Within HSE06, Nb2IrPd(110) surface in P4/mmm, no. 123 (thickness t = 4.0 Å) is found to have an E_vac − E_F of 4.23 eV.
The (0001) surface of Ta in P63/mmc (13.7 Å film) was studied in r2SCAN, where its E_vac − E_F equals 3.24 eV. When Ta (phase not stated) is measured, the work function is 4.1 eV (value at 0 K).